1. Fe2GaRu (F-43m), V_{Ru}^{0}, cell size N_atoms = 32: GGA-PBEsol density of states within about 0.4 eV of the Fermi level 1.022 states/eV per atom, spin polarisation near the Fermi level -3.25 %, net spin moment of the cell 39.7 μB, largest spin moment on one atom 2.657 μB
2. rock-salt ScS (Fm-3m), Te substituting for S, 1 in 16: LDA density of states within about 0.4 eV of the Fermi level 0.567 states/eV per atom
3. C15 Ir2Yb, Lu_{Yb}, 1 out of 8: r2SCAN+rVV10 density of states within about 0.4 eV of the Fermi level 0.735 states/eV per atom
4. MoNiRu2 (P4/mmm), Mo_{Ni}^{0}, cell size N_atoms = 32: HSEsol density of states within about 0.4 eV of the Fermi level 0.508 states/eV per atom
5. Nb2SbTi (P42/mmc), In_{Sb}, 1 out of 8: GGA-PBEsol density of states within about 0.4 eV of the Fermi level 1.125 states/eV per atom
6. Fe5B2Si (I4/mcm), Ni substituting for Fe (3-fold site), 1 in 20: HSE density of states within about 0.4 eV of the Fermi level 0.288 states/eV per atom, spin polarisation near the Fermi level -33.85 %, net spin moment of the cell 47.98 μB, largest spin moment on one atom 2.877 μB
7. MoN3Ta2 (P-6m2), V_{N}^{0} (next to 6 Ta), cell size N_atoms = 24: HSE density of states within about 0.4 eV of the Fermi level 0.314 states/eV per atom
8. Hf3OZr (Pm-3m), N_{O}, 1 out of 8: OFR2 density of states within about 0.4 eV of the Fermi level 0.743 states/eV per atom
9. Al3FeLa3Si2 (P31m), Ge_{Si}, 1 out of 6: WC density of states within about 0.4 eV of the Fermi level 0.590 states/eV per atom
10. Nb3MoN4 (P-6m2): HISS density of states within about 0.4 eV of the Fermi level 0.223 states/eV per atom
11. Y4Se3S (Pm-3m), neutral Se vacancy, 32-atom cell: GGA-PBEsol density of states within about 0.4 eV of the Fermi level 0.507 states/eV per atom
12. MoNbSi (Pnma), V_{Mo}^{0}, cell size N_atoms = 24: mBEEF density of states within about 0.4 eV of the Fermi level 0.545 states/eV per atom